First-principles data

| Formula | Symmetry | observed | Method | Remark | E$_{form}$ [eV atom⁻¹] |
|---|---|---|---|---|---|
| WRu2Si | P4/mmm | - | SCAN+rVV10 | - | -0.43 |
| Rb2TiBr2Cl4 | I4/mmm | - | PET-OMAD-S (machine-learned potential) | - | -1.79 |
| VCl$_3$ (vanadium(III) chloride) | #167 | VCl3 (BiI3 type, R-3): formation enthalpy -581 kJ/mol | PET-OMat-S (machine-learned potential) | - | -1.36 |
| Sc3P2Se | Immm | - | MACE-MPA-0 (machine-learned potential) | - | -1.61 |
| HgHfI$_6$ (mercury hafnium iodide) | #148 | - | DFT (PBEsol) | - | -0.83 |
| AgAuSn intermetallic | #107 | - | WC | doubtful: it includes the strain energy of another functional's geometry | -0.09 |
| HfZn$_3$ intermetallic | #194 | - | HSE06 hybrid DFT | doubtful: it includes the strain energy of another functional's geometry | -0.18 |
| In$_2$Li$_2$STe$_3$ | #5 | - | MACE-MPA-0 (machine-learned potential) | - | -0.72 |
| Ga$_2$C (gallium carbide) | #164 | - | HSE06 hybrid DFT | - | 0.57 |
| Nb$_6$IrAl intermetallic | #200 | - | PET-OMat-S (machine-learned potential) | - | -0.32 |
| MgZn$_3$S$_4$ (magnesium zinc sulfide) | #25 | - | DFT (PBEsol) | - | -0.97 |
| In$_2$Al$_5$Sb$_7$ (indium aluminum antimonide) | #160 | - | PET-MAD-S 1.6 (machine-learned potential) | - | -0.24 |
| Sc$_2$SnO$_5$ (scandium tin oxide) | #36 | - | optB86b-vdW | doubtful: it includes the strain energy of another functional's geometry | -2.96 |
| Ba$_3$SiO$_5$ (tribarium silicate) | #140 | - | r2SCAN meta-GGA | - | -3.16 |
| SrPdO$_3$ (strontium palladium oxide) | #186 | - | MS1 | - | -1.63 |
| BiK$_2$YSeS$_3$ | #6 | - | DFT-LDA | doubtful: it includes the strain energy of another functional's geometry | -1.42 |
| NbTaC | P21/m | - | r2SCAN+SOC | - | -0.68 |
| NiAgCu3 | R3m | - | DFT-LDA | doubtful: it includes the strain energy of another functional's geometry | 0.13 |
| MgP$_2$O$_6$ (magnesium metaphosphate) | #162 | - | r2SCAN+D3(BJ)-ATM | - | -2.44 |
| MoTaSnSe$_6$ (molybdenum tantalum tin selenide) | #156 | - | SCAN+rVV10 | - | -0.45 |
| AlLaSb$_2$S$_6$ | #160 | - | HSE06+D3(BJ) | - | -0.97 |
| PbGe$_5$ (lead germanide) | #44 | - | WC | - | 0.11 |
| Ta$_3$Ag intermetallic | #223 | - | HSE06 hybrid DFT | - | 0.30 |
| K$_3$SbTe$_3$ | #160 | - | AM05 | doubtful: it includes the strain energy of another functional's geometry | -0.71 |